amorphous Al2O3 with 7.2 F per nm², surface F atom (bonded to Al, and to In of the adsorbate; 0.7 Å below the adsorbate-free surface's top heavy atom) beside intact adsorbed InMe3, coverage 0.90 per nm²
functional: r2SCAN on r2SCAN+rVV10 geometries
remark: one small patch, and a learned potential made the glass; the surface is metastable, as it has a lower form; at best metastable, as a reacted form is lower; a bond of the surface opens
net Bader charge of the fluorine atom in the ground state: -0.84 e
final-state partial charge on F from Bader analysis, including the charge of the core hole: -0.05 e

hydroxylated monoclinic HfO2(-111), with 2.3 terminal OH and 2.3 bridging OH per nm², F atom (bonded to W; F-W 1.86 Å) of intact adsorbed WF6, coverage 0.76 per nm²
functional: r2SCAN on r2SCAN+rVV10 geometries
net Bader charge of the fluorine atom in the ground state: -0.58 e
final-state partial charge on F from Bader analysis, including the charge of the core hole: 0.06 e
Bader electrons gained by the adsorbate upon core-hole creation (overestimates the charge transfer): 0.32